Simulation summary

* CrFe2Ni9 in P4/mmm: GGA-PBEsol formation energy per atom 0.0 eV atom⁻¹
* K₂ZrCu₂S₄ in C2/m, No. 12: GGA-PBEsol formation energy per atom -1.2 eV atom⁻¹
* Cs₂CdGeTe₄ in I4̄2m, No. 121: r²SCAN formation energy per atom -0.8 eV atom⁻¹
* Ru₇Ge₃Si in P6̄m2, No. 187: r²SCAN+D3(BJ)-ATM formation energy per atom 0.0 eV atom⁻¹
* Sn₃Sb₆Te₁₁Se in Cm, No. 8: PET-OMat-S (machine-learned potential) (remark: doubtful: it includes the strain energy of another functional's geometry) formation energy per atom -0.2 eV atom⁻¹
* Ba₄Sr₃MgSn₄ in Pm, No. 6: HSE formation energy per atom -0.7 eV atom⁻¹
* V₃Al in Cmcm, No. 63: RPA@r²SCAN formation energy per atom -0.2 eV atom⁻¹
* manganese tetraboride in Immm, No. 71: optB88-vdW formation energy per atom -0.3 eV atom⁻¹
* Ti₄CoAg₃ in P4/mmm, No. 123: LDA (remark: doubtful: it includes the strain energy of another functional's geometry) formation energy per atom 0.0 eV atom⁻¹
* CrSbS₂ in C2/m, No. 12: r²SCAN formation energy per atom -0.7 eV atom⁻¹
* YRhZn4 in F-43m: LDA formation energy per atom -0.6 eV atom⁻¹
* NbPdNi2Si4 in Pm: r²SCAN (remark: doubtful: it includes the strain energy of another functional's geometry) formation energy per atom -0.4 eV atom⁻¹
* BSiAsN₄ in R3, No. 146: RPA@r²SCAN formation energy per atom -0.5 eV atom⁻¹
* CoPdB₂ in Pmc2₁, No. 26: LDA formation energy per atom -0.2 eV atom⁻¹
* InY₂Pd₃ in P4/mmm, No. 123: LDA formation energy per atom -0.8 eV atom⁻¹
* YPt₅As in P4/mmm, No. 123: LAK (remark: doubtful: it includes the strain energy of another functional's geometry) formation energy per atom -0.8 eV atom⁻¹
* vanadium(IV) sulfide in P6₃mc, No. 186: RPA@r²SCAN formation energy per atom -1.0 eV atom⁻¹
* Ga₃Al₃P₄As₂ in P3m1, No. 156: HSE formation energy per atom -0.6 eV atom⁻¹
* NiAgAl₄ in P4/mmm, No. 123: r²SCAN formation energy per atom -0.3 eV atom⁻¹
* Sn3Hg3Se2Te4 in Cm: GGA-PBEsol formation energy per atom -0.2 eV atom⁻¹
* Na₂LaYSe₄ in P2/m, No. 10: r²SCAN-L formation energy per atom -1.9 eV atom⁻¹
* Hf4ZnGaN2 in P-6m2: HSE (remark: doubtful: it includes the strain energy of another functional's geometry) formation energy per atom -1.1 eV atom⁻¹
* BaSrCa₄P₂Bi₂ in I4mm, No. 107: WC (remark: doubtful: it includes the strain energy of another functional's geometry) formation energy per atom -1.0 eV atom⁻¹
* Y₄Rh₃Pt in P4/mmm, No. 123: HSE (remark: doubtful: it includes the strain energy of another functional's geometry) formation energy per atom -1.1 eV atom⁻¹
* Mg4Hg3S6Se in R3m: GGA-PBEsol formation energy per atom -0.9 eV atom⁻¹
* LaNi₂In in P6₃/mmc, No. 194: r²SCAN formation energy per atom -0.4 eV atom⁻¹
* SnMo₃S₇Te in P3m1, No. 156: N12 (remark: doubtful: it includes the strain energy of another functional's geometry) formation energy per atom -0.5 eV atom⁻¹
* Rh₅Pd₄ in I4/mmm, No. 139: r²SCAN formation energy per atom 0.1 eV atom⁻¹
* InAl₄N₂As₃ in R3m, No. 160: vdW-DF3-opt2 (remark: doubtful: it includes the strain energy of another functional's geometry) formation energy per atom -0.4 eV atom⁻¹
* Pd₂CuSn in P4/mmm, No. 123: r²SCAN formation energy per atom -0.4 eV atom⁻¹
* Ta₃Ni₄ in I4/mmm, No. 139: TPSS (remark: doubtful: it includes the strain energy of another functional's geometry) formation energy per atom -0.3 eV atom⁻¹
* Ag2HgSiSTe3 in Cm: MS-PBEl formation energy per atom -0.2 eV atom⁻¹